DFT results

compound; space group; case; method; remark; result
Ni2AuSn4; R-3m; -; BEEF-vdW; -; density of states N(E) averaged over approximately EF ± 0.2 eV 0.389 states/eV per atom
B2CaIr2; -; (010) thin film, about 9 Å thick, with strontium in place of the outermost calcium; r²SCAN; -; density of states N(E) averaged over approximately EF ± 0.2 eV 0.384 states/eV per atom
Au2SrZn2; I4/mmm; (100) facet, film thickness 4.2 Å; PBEsol+D3(BJ); -; density of states N(E) averaged over approximately EF ± 0.2 eV 0.405 states/eV per atom
Ag2Ca4GaZn; R-3m; (11-20) facet, film thickness 7.7 Å; GAM; doubtful; density of states N(E) averaged over approximately EF ± 0.2 eV 0.854 states/eV per atom
TeZr2; C2/m; (100) facet, film thickness 7.6 Å; r²SCAN; -; density of states N(E) averaged over approximately EF ± 0.2 eV 1.065 states/eV per atom
Sc6Se5Si; -; (010) thin film, parent-cubic {110} orientation, thickness of about 12 Å, with replacement of the outermost scandium by aluminum; r²SCAN; -; density of states N(E) averaged over approximately EF ± 0.2 eV 0.319 states/eV per atom
InPdRhY; F-43m; -; BLYP; -; "density of states N(E) averaged over approximately EF ± 0.2 eV 0.683 states/eV per atom; Fermi-surface average of vF 4.836 10⁵ m/s"
N3Ti4; I4/mmm; (100) facet, film thickness 8.4 Å; HSE06; -; density of states N(E) averaged over approximately EF ± 0.2 eV 0.396 states/eV per atom
CaGe2IrMn; I-4m2; -; LDA; -; "density of states N(E) averaged over approximately EF ± 0.2 eV 0.369 states/eV per atom; spin polarization near the Fermi level -8.53 %; maximum site-projected spin moment 2.753 μ_B"
GeSSe; Pmm2; sheet, 3 layers; LDA; -; density of states N(E) averaged over approximately EF ± 0.2 eV 0.123 states/eV per atom
V5Mo4Rh; P4/mmm; -; r²SCAN; -; density of states N(E) averaged over approximately EF ± 0.2 eV 0.733 states/eV per atom
NbRu2Zr; Fm-3m; -; PBEsol; -; "density of states N(E) averaged over approximately EF ± 0.2 eV 0.923 states/eV per atom; Fermi-surface average of vF 3.623 10⁵ m/s"
V3PdCu; I4mm; (110) surface, 4.2 Å film; HSE06; -; density of states N(E) averaged over approximately EF ± 0.2 eV 0.721 states/eV per atom
InZr3; P6_3/mmc; (0001) facet, film thickness 10.3 Å; r²SCAN; -; density of states N(E) averaged over approximately EF ± 0.2 eV 1.429 states/eV per atom
Pd4W; -; (001) thin film, thickness ≈ 8 Å; LDA; -; density of states N(E) averaged over approximately EF ± 0.2 eV 0.877 states/eV per atom
C2N2Ti3V; C2/m; -; LDA; -; density of states N(E) averaged over approximately EF ± 0.2 eV 0.468 states/eV per atom